Calculated properties

Eu$_{2}$SrCl$_{6}$ [No. 71] by DFT-r2SCAN (remark: the magnetic order is undecided) => magnetic moment 1.6 μB per atom
BaP$_{2}$F$_{12}$ [No. 164] by r2SCAN+rVV10 => magnetic moment 0.0 μB per atom
BaSnPo2 [R-3m] by DFT-PBE => magnetic moment 0.0 μB per atom
ScLuF$_{6}$ [No. 225] by DFT-HSE06 => magnetic moment 0.0 μB per atom
BiBaAs$_{2}$ [No. 12] by DFT-r2SCAN => magnetic moment 0.0 μB per atom
Be$_{2}$Cu$_{2}$Eu$_{3}$P$_{4}$ [No. 164] by DFT-r2SCAN => magnetic moment 1.9 μB per atom
MnPCl$_{8}$ [No. 82] by DFT-PBE => magnetic moment 0.4 μB per atom
PdVAs [No. 62] by DFT-r2SCAN => magnetic moment 0.0 μB per atom